Computed values

At the r²SCAN+rVV10 with independent particles and HSE06's gap, where absorption reaches 1 per μm level, BrCl5Pd3 [P-1] (gap: HSE06, wavelength: 2000, thickness: 500) (remark: by direct transitions alone, 0.51 eV above the indirect gap) shows a photon energy at which the absorption coefficient reaches 1 μm⁻¹ of 2.66 eV.
According to r²SCAN+rVV10 with independent particles and HSE06's gap, where absorption reaches 1 per μm, AlO6PSn2 [P-31c] (gap: HSE06, wavelength: 589, thickness: 500) (remark: by direct transitions alone, 1.73 eV above the indirect gap) has a photon energy at which the absorption coefficient reaches 1 μm⁻¹ of 3.80 eV.
At the r²SCAN with independent particles and HSE06's gap, where absorption reaches 1 per μm level, KLiO7S2 [P1] (gap: HSE06, wavelength: 589, thickness: 500) (remark: by direct transitions alone, 1.19 eV above the indirect gap) shows a photon energy at which the absorption coefficient reaches 1 μm⁻¹ of 8.72 eV.
At the r²SCAN+rVV10 with independent particles and HSE06's gap, where absorption reaches 1 per μm level, K3Au(N3)2 [P-3m1] (gap: HSE06, wavelength: 589, thickness: 500) (remark: by direct transitions alone, 0.19 eV above the indirect gap) shows a photon energy at which the absorption coefficient reaches 1 μm⁻¹ of 3.02 eV.
According to r²SCAN+rVV10 with independent particles and HSE06's gap, where absorption reaches 1 per μm, CaGe2Cl4 [P-3m1] (gap: HSE06, wavelength: 589, thickness: 500) has a photon energy at which the absorption coefficient reaches 1 μm⁻¹ of 1.19 eV.
According to r²SCAN+rVV10 with independent particles and HSE06's gap, where absorption reaches 1 per μm, ClEu2H3S3 [Pm] (gap: HSE06, wavelength: 589, thickness: 500) has a photon energy at which the absorption coefficient reaches 1 μm⁻¹ of 2.53 eV.
At the r²SCAN+rVV10 with independent particles and HSE06's gap, where absorption reaches 1 per μm level, Ag2BKS3 [Pmmn] (gap: HSE06, wavelength: 589, thickness: 500) shows a photon energy at which the absorption coefficient reaches 1 μm⁻¹ of 2.48 eV.
According to r²SCAN with independent particles and HSE06's gap, where absorption reaches 1 per μm, AlB2LaO6 [R-3] (gap: HSE06, wavelength: 589, thickness: 500) (remark: by direct transitions alone, 0.08 eV above the indirect gap) has a photon energy at which the absorption coefficient reaches 1 μm⁻¹ of 7.17 eV.